First-principles data

We ran r²SCAN on the (100) face of Ni<sub>3</sub>Ge [Pmmn, No. 59] (8.1-Å-thick slab) and found that its nearest-neighbor distance averaged over all atoms is 2.429 angstrom, its distance between the top and bottom atomic planes of the slab is 6.234 angstrom and its shortest interatomic distance is 2.409 angstrom.
When neutral antisite Mg on the Ba sublattice in Ba<sub>2</sub>MgGa<sub>4</sub>Al<sub>3</sub> [P-4m2, No. 115] (30-atom supercell) is calculated with r²SCAN, the average outward displacement of the defect's nearest neighbors is -0.053 angstrom and the largest displacement of a host atom is 0.097 angstrom.
We ran SevenNet-l3i5 (machine-learned potential) on a Zn-on-Al substitution (site 2 of 7) in Hf<sub>5</sub>Al<sub>11</sub> [P4mm, No. 99] (1 of 22 replaced) and found that its substitution energy is 0.11 eV.
When an In-on-Ti substitution (site 1 of 2) in NbTi<sub>2</sub>SnS<sub>8</sub> [C2, No. 5] (1 of 8 replaced) is calculated with HSE06+D3(BJ), the substitution energy is 2.92 eV.